DFT results

## Nb at the coincidence interface of Mo(001) with TiN(001), one solute atom per 0.79 nm², matched at 8:9 surface cells, rotated by 45°, TiN strained by -0.7% and -0.7%
DFT-r2SCAN results
remark: not checked against measurements; an idealized interface, with no sites tried inside the TiN; may not be fully relaxed
solute free-surface segregation energy, Mo fracture surface vs bulk Mo substitutional site (negative if favourable): -0.24 eV

## Nb at the Σ5 (210)[001] symmetric tilt grain boundary in bcc Mo, one solute atom per 0.89 nm²
DFT-r2SCAN results
remark: not checked against measurements
surface segregation energy from a substitutional site in bulk Mo, solute left at its as-cleaved site (negative if bound): -0.18 eV